the Ru monomer on Cu(100) with a quarter of the first-layer atoms replaced by Au was studied in r2SCAN+rVV10 (remark: this method missed its lab check on metal adatoms; the added element's arrangement is assumed; one such structure, met by chance), where its adsorption energy from the free atom, once it has entered or rearranged the surface equals -4.564 eV. A B_Co center in CoSi2 (Fm-3m, cubic) was studied in GGA-PBEsol (remark: not checked against measurements), where its defect formation energy relative to the lowest-energy B site at the Co-rich limit where a native defect becomes spontaneous equals 0.00 eV, its defect formation energy relative to the lowest-energy B site at the Si-rich limit where a native defect becomes spontaneous equals 0.00 eV and its defect formation energy relative to the lowest-energy B site, with chemical potentials halfway between their extremes equals 0.00 eV.